Calculated properties

Within r²SCAN, Cd5Hg2STe6 (space group Cm) (-1.2% biaxial strain in the (001) plane) is found to have a theoretical band gap of 0.56 eV.